Simulation summary

Calculations on MgCdTe2 in P3m1 with PBEsol yield a lattice constant a of 4.576 Å, a lattice constant c of 7.463 Å, a density of 4.810 g/cm³, a mean distance to the nearest neighbour of 2.796 Å and a shortest distance between two atoms of 2.786 Å.

Calculations on Si(Ge) in IrPdGe in P4/nmm (1 in 8) with r2SCAN yield a lattice constant a of 3.893 Å, a lattice constant c of 6.219 Å, a mean distance from the doped site to its 5 nearest neighbours of 2.386 Å and a change in volume per atom of -0.493 %.

With PBE+D3(BJ), we obtain for In(Sn) (site 3 of 3) in HfSn3S7Se in Pm (1 in 6) a lattice constant a of 6.392 Å, a lattice constant b of 3.647 Å, a lattice constant c of 11.67 Å, a mean distance from the doped site to its 6 nearest neighbours of 2.652 Å and a change in volume per atom of -0.589 %.

Calculations on Cd3SeTe2 in P3m1 with PBE yield a lattice constant a of 4.583 Å and a lattice constant c of 11.22 Å.

With PBE, we obtain for ordered NbAs0.5P0.5 in Imm2 a lattice constant a of 3.387 Å, a lattice constant b of 3.432 Å and a lattice constant c of 11.60 Å.

Calculations on Ge(Al) in YAlO3 in R32 (1 in 8) with r2SCAN yield a lattice constant a of 5.394 Å, a lattice constant c of 13.76 Å, a mean distance from the doped site to its 6 nearest neighbours of 2.119 Å and a change in volume per atom of 1.627 %.

Experimentally, Ti2Cd (I4/mmm) has a = 2.865, c = 13.42 Å (MoSi2 type). Calculations on Ti2Cd in I4/mmm with r2SCAN yield a lattice constant a of 2.846 Å and a lattice constant c of 13.48 Å.

Calculations on MgSe2O5 in Pbcn with r2SCAN yield a lattice constant a of 6.826 Å, a lattice constant b of 10.38 Å and a lattice constant c of 6.014 Å.

Calculations on TiCoAgAl in P4mm (under -3.6% of biaxial strain in the (001) plane) with PBEsol yield a lattice constant a of 2.738 Å and a lattice constant c of 7.330 Å.

Calculations on Hf3Zr2Sn in Pmm2 with PBEsol yield a lattice constant a of 3.183 Å, a lattice constant b of 15.16 Å and a lattice constant c of 5.388 Å.

With PBEsol, we obtain for Pb2HfSnO6 in Pmm2 a lattice constant a of 4.097 Å, a lattice constant b of 8.146 Å, a lattice constant c of 4.155 Å, a density of 9.671 g/cm³, a mean distance to the nearest neighbour of 2.131 Å and a mean distance from Hf to its 6 nearest neighbours of 2.066 Å.

Calculations on O(N) (site 4 of 4) in Ta3Mo3N4 in P4mm (25% O) with r2SCAN yield a lattice constant a of 3.039 Å, a lattice constant c of 12.58 Å, a mean distance from the doped site to its 6 nearest neighbours of 2.223 Å and a change in volume per atom of 0.353 %.

With r2SCAN, we obtain for Sc substituting for Ta (site 2 of 2) in Hf2Ta2NbC5 in Cm (1 in 6) a lattice constant a of 5.566 Å, a lattice constant b of 3.213 Å, a lattice constant c of 13.23 Å, a mean distance from the doped site to its 6 nearest neighbours of 2.289 Å and a change in volume per atom of 0.587 %.

With PBEsol, we obtain for LiAlBr4 in Cmmm a lattice constant a of 8.410 Å, a lattice constant b of 9.593 Å, a lattice constant c of 3.740 Å, a density of 3.891 g/cm³, a mean distance to the nearest neighbour of 2.507 Å and a shortest distance between two atoms of 2.466 Å.

With PBE, we obtain for Te substituting for Bi in Ga2SbBi in R3m (14.3% Te) a lattice constant a of 4.478 Å, a lattice constant c of 22.05 Å, a mean distance from the doped site to its 4 nearest neighbours of 2.803 Å and a change in volume per atom of 0.558 %.

Calculations on S(N) (site 1 of 4) in Hf2Ti3CN4 in R3m (6.25% S) with PBEsol yield a lattice constant a of 3.102 Å, a lattice constant c of 37.94 Å, a mean distance from the doped site to its 6 nearest neighbours of 2.378 Å and a change in volume per atom of 2.529 %.